| formula | space group | system | method | remark | result |
|---|---|---|---|---|---|
| rocksalt ScN | - | Al-for-Sc substitution (Al<sub>Sc</sub>), 1 in 16 | PBE | - | substitution energy 2.3 eV |
| monoclinic Hf<sub>4</sub>CN<sub>3</sub> | C2/m | - | SevenNet-0 (machine-learned potential) | - | bulk modulus 255 GPa |
| orthorhombic SnHfO<sub>4</sub>(010) slab | Cmmm | 13.8 Å film | PBEsol | - | theoretical smallest direct gap 1.579 eV |
| rhombohedral Mg<sub>12</sub>As<sub>6</sub>BiP | R-3m | - | PBEsol | doubtful: the cell and its end members may not have kept one structure | energy of mixing from Mg6As3P and Mg6As3Bi in the R-3m structure 12.89 meV/atom |